First-principles data

When the silicon-vacancy pair (Si_{Y}–V_{O}) in cubic Y2O3 (charge -3, C1 symmetry, local vibrational mode: the only one, mainly a stretch of O-Si) is calculated with RPBE at r2SCAN's lattice (remark: its lab check passed, but had no case like this), the harmonic wavenumber is 704 cm-1.
When the carbon-germanium pair (C_{O}–Ge_{Ga}) in monoclinic Ga2O3 (charge 0, at a 3-fold site of O and a 4-fold site of Ga, C1 symmetry, local vibrational mode: the highest of 2, mainly a stretch of Ge-C) is calculated with RPBE at r2SCAN's lattice (remark: its lab check passed, but had no case like this), the harmonic wavenumber is 900 cm-1.